{"formula": "cubic KNbSn3", "sg": "Pm-3m", "xc": "DFT-r2SCAN", "formation energy [eV per atom]": -0.02}
{"formula": "orthorhombic AsLiPt", "sg": "Cmcm", "xc": "DFT-r2SCAN", "volume [Å³ per atom]": 16.9}
{"formula": "monoclinic BaBeGe2S6", "sg": "C2", "xc": "r2SCANh", "net magnetic moment [μB per atom]": 0.00}
{"formula": "tetragonal chromous bromide", "sg": "I41/a", "xc": "r2SCAN+U+rVV10", "volume [Å³ per atom]": 26.9}